The (11-20) surface of Ga3AlPAs3 [P3m1] (7.9 Å film) was studied in r²SCAN+D4, where its calculated energy band gap equals 1.8 eV.
Within BEEF-vdW, a neutral Si interstitial in monoclinic Ge5Si4C [Cm] (30-atom cell, μi = μi(pure element)) (remark: doubtful: it includes the strain energy of another functional's geometry) is found to have a defect formation energy of -0.8 eV.
A neutral vacancy on the Se sublattice in tetragonal Tl2SeBr6 [I4/m] (36-atom cell, μi = μi(pure element)) was studied in PBEsol, where its defect formation energy equals 2.4 eV.
Within rev-vdW-DF2, SiC2N4 [Pn-3m] is found to have a calculated largest gap near EF of 3.984 eV and a calculated gap between the highest occupied and lowest unoccupied levels of 3.984 eV.
A neutral vacancy on the Y sublattice (site 3 of 3) in orthorhombic Y3Sc2In2N7 [Imm2] (28-atom cell, μi = μi(pure element)) was studied in PBEsol (remark: doubtful), where its defect formation energy equals 8.9 eV.
Within vdW-DF-cx, a monoclinic Ti5TaN6(010) slab [C2/m] (9.0 Å thin film) is found to have an electronic density of states near the Fermi level (within about 0.2 eV) of 0.385 states/eV per atom.
Within PBEsol+DMFT, neutral W on the Mo site (site 1 of 2) in trigonal WMo2VS8 [P3m1] (36-atom supercell) is found to have a largest local d moment surviving at long times in the paramagnet of 0.534 Bohr magnetons and a largest instantaneous d-shell moment m_inst of 1.829 Bohr magnetons.
monoclinic La2Ni2Zn [C2/m] was studied in PBEsol, where its unit cell dimension a equals 6.915 Å, its cell parameter along the b axis equals 8.366 Å, its unit-cell parameter c equals 4.323 Å, its D_calc equals 7.824 g/cm³, its average nearest-neighbor distance equals 2.685 Å and its average bond length from Ni to its 10 closest atoms equals 2.839 Å.
Si-site Bi in monoclinic Sr3Pd7Si2 [C2/m] (1 out of 6) was studied in HSE06, where its electronic density of states near the Fermi level (within about 0.4 eV) equals 0.301 states/eV per atom.
Within r²SCAN, Ga-site Zn in orthorhombic Ba2Pt5Ga4 [Fmmm] (1 out of 12) is found to have a unit cell dimension a of 5.774 Å, a cell parameter along the b axis of 10.26 Å, a unit-cell parameter c of 15.30 Å, a ⟨dNN⟩ (dopant site, 5-fold coordination) of 2.581 Å and an atomic volume change ΔΩ/Ω0 of -0.214 %.
a hexagonal Y3NiSn5(10-10) slab [P-62m] (19.9 Å thin film) was studied in r²SCAN+rVV10, where its electronic density of states near the Fermi level (within about 0.2 eV) equals 0.492 states/eV per atom.
Within MACE-MPA-0+D3(BJ) (machine-learned potential), O-site N (site 4 of 4) in orthorhombic SrPbHf2O6 [Amm2] (1 out of 18) is found to have a ΔE_sub of 4.6 eV.
Within r²SCAN+D3(BJ), the (001) surface of Sr5Se4Te [I4/m] (12.6 Å film) is found to have a calculated smallest valence-to-conduction band gap at the same k-point of 2.581 eV.
A neutral Ar interstitial in GdMnGe2O7 [Cmme] (44-atom cell) was studied in EV93, where its net magnetic moment of the simulation cell (spin only) equals 44 Bohr magnetons and its largest on-site spin moment equals 6.762 Bohr magnetons.
In experiments on NbSi2 (P6222), the work function is 4.2 eV. Within r²SCAN+SOC, a C40 NbSi2(11-20) slab [P6_422] (8.7 Å thin film) is found to have an E_vac − EF of 4.2 eV.
Within r²SCAN+SOC, a neutral vacancy on the P sublattice in rhombohedral K4PtP2 [R-3m] (28-atom supercell) is found to have an electronic density of states near the Fermi level (within about 0.4 eV) of 0.627 states/eV per atom.
an orthorhombic ordered Cd0.6Zn0.4S(100) slab [Imm2] (4.0 Å thin film) was studied in HSE12s, where its VBM depth below vacuum equals 6.8 eV.
Within PBEsol, a rhombohedral SrZn3(11-20) slab [R-3m] (6.5 Å thin film) is found to have an E_surf of 0.9 J/m^2.
hexagonal Zr4GaC2P [P-6m2] was studied in PET-OMAD-S (machine-learned potential), where its C44 equals 109.5 GPa and its Voigt-Reuss-Hill Poisson ratio ν_VRH equals 0.231.
rhombohedral Fe3Ni5 [R3m] was studied in EAM (force field), where its C44 equals 87.30 GPa, its Voigt-Reuss-Hill Poisson ratio ν_VRH equals 0.329, its polycrystalline longitudinal sound velocity equals 5.817 km/s, its shear sound speed (polycrystalline) equals 2.940 km/s and its Debye temperature from elastic constants equals 443.7 K.
Within PBEsol, tetragonal Pt4NiPd5Cu2 [I4/mmm] is found to have a mixing energy relative to Pt2Pd3Cu and Pt2Ni3Cu in the P4/mmm structure of -9.606 meV per atom, a Voigt-Reuss-Hill Poisson ratio ν_VRH of 0.348, a polycrystalline longitudinal sound velocity of 4.670 km/s, a shear sound speed (polycrystalline) of 2.253 km/s and a Debye temperature from elastic constants of 313.8 K.
Within HSE06+D3(BJ), PoBiBr [P3m1] is found to have a calculated smallest valence-to-conduction band gap at the same k-point of 1.179 eV and a direction-averaged hole mass mh (harmonic mean) of 0.816 m0.
a tetragonal V4Fe5Al(101) slab [P4/mmm] (11.1 Å thin film) was studied in r²SCAN (remark: doubtful), where its E_vac − EF equals 3.9 eV.
Sn-site Ga in trigonal TaSn2S4Se2 [P-3m1] (1 out of 8) was studied in LDA, where its electronic density of states near the Fermi level (within about 0.4 eV) equals 0.347 states/eV per atom.
Within HSEsol, tetragonal AgCu2Al4 [I4mm] is found to have a calculated energy band gap of 0.0 eV.
Within HISS, the (100) surface of CsNaTe [P4/nmm] (10.5 Å film) is found to have a calculated smallest valence-to-conduction band gap at the same k-point of 2.839 eV.
As measured, PbO2 (tetragonal, P42/mnm) has a formation enthalpy of -277.4 kJ/mol (298 K). Within LDA, orthorhombic PbO2 [Pnnm] is found to have a formation enthalpy of -1.1 eV per atom.
Within LDA, Mo2AsP2 [Cm] is found to have an electronic density of states near the Fermi level (within about 0.4 eV) of 0.253 states/eV per atom.
A neutral vacancy on the O sublattice (site 3 of 3) in triclinic Sr2ZrTaO6 [P-1] (30-atom cell, μi = μi(pure element)) was studied in r²SCAN, where its defect formation energy equals 6.9 eV.
The (11-20) surface of Mg2NiO3 [P-3m1] (8.9 Å film) was studied in r²SCAN, where its VBM depth below vacuum equals 4.2 eV.
a B1 USb(110) slab (8.6 Å thin film) was studied in PBEsol+SOC, where its E_surf equals 1.4 J/m^2.
The (11-20) surface of CaGeSeO6 [P312] (7.3 Å film) was studied in rVV10, where its EA equals 5.0 eV.